Simulation summary

When Ni5GaP in No. 123 is calculated with r²SCAN, the real dielectric function ε1(633 nm) is -8.0 and the dielectric loss factor ε″ at 633 nm wavelength is 20. We ran r²SCAN on cubic Laves phase ThMg2 and found that its ε2 at 3 eV excluding the intraband (Drude) term is 5.9 and its ε2 at 5 eV excluding the intraband (Drude) term is 3.0. When Ta2P3Se8 in Pbam is calculated with HSE06, the theoretical bandgap is 0.00 eV. When Cs3KCdCl6 in R-3c is calculated with r²SCAN + SOC, the VB spin splitting is 0.00 meV, the spin-splitting coefficient αVB is 0.00 eV Å, the conduction-band spin splitting is 0.00 meV and the spin-splitting parameter α of the conduction band is 0.00 eV Å. We ran r²SCAN on Mg5ZrZn6 in Cmmm and found that its unscreened Drude plasma energy is 4.56 eV, its lowest of the three principal unscreened plasma energies is 4.27 eV, its ħω of the lowest plasmon is 12.70 eV, its plasmonic FOM (−Re ε/Im ε) at 633 nm is 0.50, its solar absorptance at zero transmittance is 30 % and its T_lum (film thickness 10 nm) is 17 %. We ran r²SCAN on Sc3ZrSn in P21/m and found that its volume is 22.9 A^3/atom. When Sc2NbCo2 in No. 71 is calculated with r²SCAN, the average Bader volume of Sc is 11.7 Å^3, the average Bader volume of Nb is 21.2 Å^3 and the average Bader volume of Co is 19.9 Å^3. We ran r²SCAN on Au6Zn8Ga in R-3 and found that its bulk modulus B is 110 GPa. We ran r²SCAN+rVV10 shifted to the HSE06 gap on KLiSnSe2 in No. 12 and found that its refractive index at 589 nm for light polarized at 8° to a is 2.47, its refractive index for 589 nm light polarised parallel to the b-axis is 2.67 and its RI at 589 nm (close to the ab-plane normal) is 2.95. When the 119Sn Mössbauer spectrum of Sn5GeSe6 in No. 12 is calculated with r²SCAN+rVV10, the mean IS (vs. CaSnO3 or SnO2) is 3.67 mm/s. When Li2PbSnBr6 in No. 146 is calculated with r²SCAN+rVV10, the 4p-projected electron count per Br site in the occupied bands is 5.5 and the occupied Br 4p band center relative to the valence band maximum is -1.96 eV. When AgMn(IO3)3 in P-1 is calculated with r²SCAN+rVV10 shifted to the HSE06 gap, the RI (long-wavelength limit) is 2.09, the ion-clamped dielectric constant is 4.36, the refractive index n (λ = 589 nm) is 2.16, the static electronic birefringence is 0.099, the Δn at 589 nm is 0.102 and the Abbe number Vd is 19.